DFT results

NaCl-type zirconium monoarsenide by PET-MAD-S 1.6 (machine-learned potential) => bulk modulus 108 GPa
Ti2N2O in Cmc2_1 by MACE-MPA-0 (machine-learned potential) => bulk modulus 70 GPa
ordered InSe0.5S0.5 in P-6m2 by PET-OMAD-S+D3(BJ) (machine-learned potential) => bulk modulus 38 GPa
simple cubic elemental tin by GGA-PBE => bulk modulus 46 GPa [expt.: Sn (I41/amd): bulk modulus = 52 GPa (commercial purity)]